DFT results

Calculations on an Er substitutional on Ga (ErGa) in ZB AsGa (neutral, 1e20 defects/cm³) with HSE06 (partly with r2SCAN force constants) + T-matrix and Boltzmann transport (remark: the same calculation in r2SCAN missed its lab check; from a small supercell, whose images affect the defect strongly) yield a lattice thermal conductivity at 200 K of 28.8 W/(m K), a lattice thermal conductivity at 400 K of 17.1 W/(m K) and a lattice thermal conductivity at 600 K of 12.2 W/(m K).
With HSE06 (partly with r2SCAN force constants) + T-matrix and Boltzmann transport, we obtain for interstitial As in bixbyite In2O3 [Ia-3] (charge +3, no free-carrier scattering, 1e20 defects/cm³) (remark: the same calculation in r2SCAN missed its lab check on dopants that give free carriers; the defect's scattering is probably a little low; rough, as an atom is too loosely held to be harmonic) a lattice thermal conductivity at 200 K of 6.29 W/(m K), a lattice thermal conductivity at 400 K of 4.55 W/(m K) and a lattice thermal conductivity at 600 K of 3.73 W/(m K).
With PBEsol (partly with r2SCAN force constants) + T-matrix and Boltzmann transport, we obtain for a Zn substitutional on C (ZnC) in 4H-CSi (4H polytype, hexagonal (h) C site, neutral, 2 unpaired electrons, 1e20 defects/cm³, averaged over directions) (remark: the same calculation in r2SCAN missed its lab check; leaves out scattering by the defect's spin or reorientation; may not be converged in the phonon mesh; from a small supercell, whose images affect the defect strongly; sensitive to a small gap between the defect's levels) a lattice thermal conductivity at 200 K of 176 W/(m K), a lattice thermal conductivity at 400 K of 91.5 W/(m K) and a lattice thermal conductivity at 600 K of 66.5 W/(m K).
Calculations on a Nb substitutional on Si (NbSi) in beta-N$_4$Si$_3$ [P6$_3$/m, hexagonal] (charge +1, no free-carrier scattering, 1e20 defects/cm³, averaged over directions) with HSE06 (partly with r2SCAN force constants) + T-matrix and Boltzmann transport (remark: the same calculation in r2SCAN missed its lab check on dopants that give free carriers; the defect's scattering is probably a little low; may not be converged in the phonon mesh; this method makes the pure crystal's conductivity far too high) yield a lattice thermal conductivity at 200 K of 104 W/(m K), a lattice thermal conductivity at 400 K of 61.7 W/(m K) and a lattice thermal conductivity at 600 K of 45.2 W/(m K).
With HSE06 (partly with r2SCAN force constants) + T-matrix and Boltzmann transport, we obtain for interstitial N in alpha-Al2O3 [R-3c] (charge -3, no free-carrier scattering, 1e20 defects/cm³, averaged over directions) (remark: the same calculation in r2SCAN missed its lab check on dopants that give free carriers; the defect's scattering is probably a little low) a lattice thermal conductivity at 200 K of 44.5 W/(m K), a lattice thermal conductivity at 400 K of 20.1 W/(m K) and a lattice thermal conductivity at 600 K of 13.9 W/(m K).
With HSE06 (partly with r2SCAN force constants) + T-matrix and Boltzmann transport, we obtain for a Mo substitutional on Ga (MoGa) in wurtzite GaN (charge +3, no free-carrier scattering, 1e20 defects/cm³, averaged over directions) (remark: the same calculation in r2SCAN missed its lab check on dopants that give free carriers; the defect's scattering is probably a little low; from a small supercell, whose images affect the defect strongly) a lattice thermal conductivity at 200 K of 192 W/(m K), a lattice thermal conductivity at 400 K of 93.1 W/(m K) and a lattice thermal conductivity at 600 K of 64.1 W/(m K).
Calculations on a Ge substitutional on Ga (GeGa) in corundum-type Ga$_2$O$_3$ (charge +1, no free-carrier scattering, 1e20 defects/cm³, averaged over directions) with r2SCAN + T-matrix and Boltzmann transport (remark: this method missed its lab check on dopants that give free carriers; the defect's scattering is probably a little low) yield a lattice thermal conductivity at 200 K of 27.4 W/(m K), a lattice thermal conductivity at 400 K of 11.6 W/(m K) and a lattice thermal conductivity at 600 K of 7.46 W/(m K).
Calculations on a Sb substitutional on Ga (SbGa) in GaInO$_4$Zn [R3m, rhombohedral] (ordered model, neutral, 1e20 defects/cm³, averaged over directions) with PBEsol (partly with r2SCAN force constants) + T-matrix and Boltzmann transport (remark: the same calculation in r2SCAN missed its lab check; the real, disordered material conducts heat much less well) yield a lattice thermal conductivity at 200 K of 24.2 W/(m K), a lattice thermal conductivity at 400 K of 11.9 W/(m K) and a lattice thermal conductivity at 600 K of 8.01 W/(m K).